| compound | symmetry | case | theory | remark | result |
|---|---|---|---|---|---|
| Si(100)-2×1:H, with a single H on every dimer atom | - | pyridine adsorbed, 1.18 nm² periodic slab model | transition-state theory on optB88-vdW//r2SCAN+rVV10 | not checked against measurements | log10 of the rate constant of molecular desorption in s⁻¹ (150 °C) 12.7 |
| alpha-aluminium oxide | - | interstitial beryllium, ground-state configuration along the migration path | PBEsol | not checked against measurements | relaxation volume (charge +2, Fermi level at the valence band top) 4.8 Å³; relaxation volume (charge +2, Fermi level at the conduction band bottom) 21.2 Å³ |
| the aqueous conversion of [Mg(HPO4)(H2O)5] (octahedral, singlet, ligand bound by 1 phosphoryl O, protonated at phosphoryl O) to [Mg(HPO4)(H2O)4] (trigonal bipyramidal, singlet, ligand bound by 1 phosphoryl O, protonated at phosphoryl O) | - | balanced by liquid water; ligand, in any protonation state: phosphate | r2SCAN-D4/SMD//B3LYP-D4 with no outer waters | not checked against measurements | standard Gibbs energy change at 25 °C 19.2 kJ/mol |
| W adatom on a free-standing 1H-WS₂ monolayer with a nearest-neighbour S divacancy in the top layer | - | - | RPBE on r2SCAN+rVV10 geometries | not checked against measurements; from below, a trap on the path costs more to leave; leaving the opening costs more | barrier to pass through the sheet from where it lands (from above) 3.52 eV; barrier to pass through the sheet from where it lands (from below) 2.01 eV |
| tetragonal ZrO₂ (P42/nmc) | - | ε_xx = ε_yy = +2% referred to the polar phase's (111) plane, this phase's own lowest-energy orientation | LDA | not checked against measurements | shortest edge of the pseudocubic cell 5.066 Å; middle edge of the pseudocubic cell 5.068 Å; longest edge of the pseudocubic cell 5.169 Å |
| cubic trinickel aluminide (Ni₃Al) | Pm3̄m | Hᵢ migration, tunneling neglected, 1 bar H₂, assuming a dilute solution and no compound formation | PBEsol + harmonic transition-state theory on rescaled r2SCAN geometries and vibrations | not checked against measurements; run without spin, though r2SCAN would give the crystal moments; beyond the dilute limit, so only a formal value | log10 of the permeability in atoms/(m s) (100 °C) 12.3; log10 of the permeability in atoms/(m s) (400 °C) 15.6; log10 of the permeability in atoms/(m s) (800 °C) 17.2 |
| gaseous RuO2F2 | - | name: difluorodioxoruthenium | PBE0-D3(BJ)//ωB97X-D3(BJ) | - | electronic energy of the triplet relative to the singlet 0.12 eV |
| Cu | Fm-3m | H migration by the interstitial mechanism, at the highest saddle for diffusion in three dimensions, H next to 3 Cu | r2SCAN | - | Bader charge of H -0.24 e; Bader volume of H 3.1 Å³ |
| gaseous CH3CO | - | name: acetyl radical | ωB97M-V//ωB97X-D3(BJ) | not checked against measurements | vertical ionization energy 8.42 eV; anion vertical detachment energy 0.68 eV |
| neutral K atom interacting with a neutral Nb atom in vacuum | - | lowest-energy state found, separate α and β spatial orbitals | scalar-relativistic MP2 | unlike r2SCAN's | net number of unpaired spins (0.35 Å apart) 2; net number of unpaired spins (0.6 Å apart) 0.00; net number of unpaired spins (0.8 Å apart) 0.00 |
| an isolated pair of neutral Ca and Pt atoms | - | lowest electronic state found, head-on collision, by centre-of-mass energy | scalar-relativistic Hartree-Fock | not checked against measurements | distance of closest approach (at 300 eV) 0.856 Å; distance of closest approach (at 1000 eV) 0.629 Å; distance of closest approach (at 3000 eV) 0.445 Å |
| TiFCl₂ + F channel of gas-phase TiF₂Cl₂ dissociation | - | - | PBE0-D3(BJ)//ωB97X-D3(BJ) | not checked against measurements | bond dissociation energy at 0 K 5.38 eV |
| an isolated pair of neutral He and Rh atoms | - | lowest electronic state found, relative to the separate atoms | scalar-relativistic PBE0 | not checked against measurements | interaction energy (0.07 Å apart) 10564.3 eV; interaction energy (0.1 Å apart) 6143.5 eV; interaction energy (0.125 Å apart) 4238.8 eV; interaction energy (0.15 Å apart) 3070.0 eV; interaction energy (0.2 Å apart) 1799.5 eV; interaction energy (0.25 Å apart) 1169.1 eV |
| transition state for formation of Ti(SiH₃)Cl₃ and SiH₃CH₃ from Ti(CH₃)Cl₃ and Si₂H₆ by homogeneous vapor-phase silylation | - | on the singlet potential energy surface | ωB97X-D3(BJ) | - | Si-C distance (forming bond) 2.17 Å; Si-C Mayer bond order (forming bond) 0.54 |
| thermal Rh ALD (Rh(C₂H₄)₂(acac) + H₂O₂) on Rh(111) | - | doses: 10 Pa for 2 s then 100 Pa for 10 s, with 5 s purges, acac: acetylacetonate | a mean-field microkinetic model on optB88-vdW//rev-vdW-DF2 (worse than guessing on published processes) | this model missed its lab check; the model has no sink for the precursor's carbon, so any that stays limits growth; self-limited growth | net Rh growth per cycle (200 °C) 2.5 atoms/nm²; net Rh growth per cycle (300 °C) 3.1 atoms/nm²; net Rh growth per cycle (400 °C) 4.4 atoms/nm² |
| interstitial Al in amorphous TiB₂ | - | starting positions at the largest voids, after relaxation, mean over sites | PBEsol on r2SCAN geometries | the same calculation in r2SCAN missed its lab check; a learned potential made the glass; the glass settled further at some sites; other atoms move most in some hops; single hops understate the barrier to diffusion | barrier of the easiest single hop 2.29 eV; solution energy at the easiest hop's saddle (against bulk Al) 1.98 eV |
| zincblende indium(III) phosphide | - | phosphorus-site vacancy, charge 0, spin 1/2, about D2d symmetry, nucleus: P with 4 In at 2.56 Å, 6.54 Å from the atom with the most spin, mean of 8 alike | r2SCAN on HSE06 geometries | this charge is never the stable one; a mean over unlike nuclei or directions | net spin on the atom (in its Voronoi cell) 0.008 electrons |
| the gas-phase dissociation MgCp(NCO)⁻ → MgCp + NCO⁻ | - | - | ωB97M-V//ωB97X-D3(BJ) | not checked against measurements | dissociation energy at 0 K 1.72 eV |
| dissociation of adsorbed SiH₂OCH(CH₃)₂ into SiHOCH(CH₃)₂* and H* on Si-terminated C54 TiSi₂(111) | - | - | harmonic transition-state theory on r2SCAN+rVV10//rev-vdW-DF2 | the same calculation in rev-vdW-DF2 missed its lab check on barriers | log10 of the forward rate constant in s⁻¹ (200 °C) 9.7; log10 of the forward rate constant in s⁻¹ (300 °C) 10.3; log10 of the forward rate constant in s⁻¹ (400 °C) 10.7; log10 of the backward rate constant in s⁻¹ (300 °C, per site at unit coverages) 8.8 |
| Mg-substituted polar orthorhombic ZrO₂ with Mg on 3.12% of cation sites and 1.56% of the O sites vacant to compensate it | - | in-plane cell vectors of the polar phase's (001) plane scaled by -3% biaxial strain, own orientation of lowest energy, one special quasi-random Zr₃₁MgO₆₃ cell | r2SCAN+rVV10 | - | volume per cation site 33.32 Å³; mean in-plane stress (positive if tensile) -5.3 GPa |
| gas-phase DI channel e⁻ + MoOCl(OH) → 2e⁻ + MoCl(OH)⁺ + O | - | - | PBE0-D3(BJ)//ωB97X-D3(BJ) | not checked against measurements | thermochemical threshold energy at 0 K 14.37 eV |
| an isolated pair of neutral Ar and Bi atoms | - | lowest electronic state found, spin-unrestricted | scalar-relativistic r2SCAN | - | expectation value of S² (0.7 Å apart) 3.76; expectation value of S² (0.8 Å apart) 3.76; expectation value of S² (0.9 Å apart) 0.76; expectation value of S² (1 Å apart) 0.76; expectation value of S² (1.1 Å apart) 0.76; expectation value of S² (1.2 Å apart) 0.76 |
| Mo(NtBu)2(NMe2)2 adsorbed on bare Cu2O(111) | - | molecularly adsorbed at 0.81 per nm² | rev-vdW-DF2//r2SCAN+rVV10 | not checked against measurements | adsorption energy (negative if bound) -2.91 eV |
| the gas-phase dissociative electron attachment e⁻ + AlMe2(iPr) → AlMe2⁻ + iPr | - | - | B2GP-PLYP-D3(BJ)//ωB97X-D3(BJ) | not checked against measurements | thermochemical threshold energy at 0 K 2.19 eV |
| interstitial In in organosilicate glass (SiCOH), CH3/Si = 1/3 | - | +2 charge state, Fermi level at the middle of the gap, averaged over supercells using the most stable site in each | DD-PBE0 on r2SCAN geometries | not checked against measurements; the glass is a bond-switching model | solution energy (against a free In atom) 1.11 eV |
| monoclinic IGZO (InGaZnO₄) | P2/m | oxygen-site phosphorus, no cation disorder, O site with first shell of 2 Ga + 2 Zn at mean distance 2.03 Å, net spin moment 1 μB in charge state +2 and 0 μB in charge state +1 | DD-r2SCAN | one charge is never the lowest (negative U); such values missed their lab check | emission width at 0 K (electron capture at charge +2) 0.47 eV; emission width at 0 K (hole capture at charge +1) 0.43 eV |
| interstitial Cu in amorphous As₂Se₃ | - | mean of per-cell minimum-energy sites | HSE06 on r2SCAN geometries | not checked against measurements; a learned potential made the glass; the guest binds to a flaw of the glass in some cells | transition level above valence band (+1/-1) 0.97 eV |
| neutral Y atom interacting with a neutral I atom in vacuum | - | lowest electronic state found, relative to the separated-atom limit | scalar-relativistic r2SCAN | not checked against measurements | interaction energy (2.4 Å apart) -2.808 eV |
| the reaction CH3CH2CH2CH2* → CH3CH2CH2CH* + H* on Ru(10-11) | - | - | harmonic transition-state theory on optB88-vdW//rev-vdW-DF2 | the same calculation in rev-vdW-DF2 missed its lab check on barriers | log10 of the forward rate constant in s⁻¹ (200 °C) 10.3; log10 of the forward rate constant in s⁻¹ (300 °C) 10.8; log10 of the forward rate constant in s⁻¹ (400 °C) 11.2; log10 of the backward rate constant in s⁻¹ (300 °C, per site at unit coverages) 6.3 |
| dissociation of adsorbed CH₂NH into adsorbed CH₂N and H on Ir(111) | - | - | rev-vdW-DF2 | this method missed its lab check | activation barrier from the adsorbed reactant 1.26 eV; energy of the transition state relative to the gas-phase reactant -0.65 eV |
| gaseous Co(CO)2(NO)(NH3) | - | name: amminedicarbonyl(nitrosyl)cobalt | binary-encounter-Bethe (BEB) theory on Hartree-Fock orbitals with an ωB97M-V threshold | not checked against measurements; its ionization threshold is unsure; Hartree-Fock's electronic state may differ from DFT's; spin-contaminated | total electron-impact ionization cross section at 8 eV 0.0689 Å²; total electron-impact ionization cross section at 10 eV 0.367 Å²; total electron-impact ionization cross section at 12 eV 0.744 Å²; total electron-impact ionization cross section at 15 eV 1.37 Å²; total electron-impact ionization cross section at 20 eV 3.00 Å²; total electron-impact ionization cross section at 30 eV 6.90 Å² |
| the gas-phase dissociative ionization e⁻ + AlCl2(NEtMe) → AlCl(NEtMe) + Cl⁺ + 2 e⁻ | - | - | CCSD(T)//ωB97X-D3(BJ) | not checked against measurements | thermochemical threshold energy at 0 K 18.02 eV |